Computed values

ScBiO2Se [Cmcm] by PBEsol (remark: doubtful: the cell and its end members may not have kept one structure) -> excess enthalpy over a mechanical mixture of I4/mmm Bi2O2Se and I4/mmm Sc2O2Se 39.29 meV per atom